Compound, Case, Theory, Remark, Result
amorphous Al₂O₃ surface bearing 7.2 OH groups per nm², "reaction O-H* + MoO2Cl2 → O-MoO2Cl* + HCl at a full inhibitor layer of pinacolborane (bound by HBpin + H* → BC6H12O2* + H2; 2.7 per nm²), less one molecule per cell,, 1.11 nm² cell, gas at 10 Pa", transition-state theory on rev-vdW-DF2//r2SCAN+rVV10, not checked against measurements; one patch of a glass that a learned potential made; other bonds change too; the slab has a lower form; with estimated vibrations, "lg(k_rev/s⁻¹), T = 400 °C 5.3; activation energy from the local Arrhenius slope for gaseous product desorption at 400 °C 0.70 eV; log10 k_des (k_des in s⁻¹) for the gaseous product at 400 °C 10.9"
bare W(110) slab, "reaction MoOF4 → MoOF3* + F* at a full inhibitor layer of butanethiol (bound by BuSH → C4H9S* + ½ H2; 6.1 per nm²), 1.48 nm² cell, gas at 10 Pa", transition-state theory on rev-vdW-DF2//r2SCAN+rVV10, "not checked against measurements; from a constrained structure, not a true saddle; the top may be a constrained point on the way into the layer; with estimated vibrations", "lg(k_rev/s⁻¹), T = 400 °C -7.7; log10 of the reaction probability at 400 °C -12.7"
"bare cubic TaN(100), distorted", "reaction MoO2Cl2 → MoOCl2* + O* at a full inhibitor layer of pyridine (bound by pyridine → C5H4N* + ½ H2; 5.2 per nm²), 1.54 nm² cell, gas at 10 Pa", transition-state theory on rev-vdW-DF2//r2SCAN+rVV10, not checked against measurements; the ideal slab's distortion is peculiar to this cell; the reference layer relaxed to a lower form; with estimated vibrations, "lg(k_rev/s⁻¹), T = 400 °C 1.9"
bare Mo(110) slab, "reaction Mo(CO)6 → Mo(CO)5* + CO* at a full inhibitor layer of (dimethylamino)trimethylsilane (bound by SiMe3(NMe2) → SiC5H14N* + ½ H2; 2.0 per nm²), 1.54 nm² cell, gas at 10 Pa", transition-state theory on rev-vdW-DF2//r2SCAN+rVV10, "not checked against measurements; from a constrained structure, not a true saddle; the inhibitors move aside, over an unknown barrier; the rate leaves out the wait in a deeper state, so may be far too fast; the top may be a constrained point on the way into the layer; with estimated vibrations", "lg(k_rev/s⁻¹), T = 250 °C -26.8; log10 of the reaction probability at 250 °C -12.2"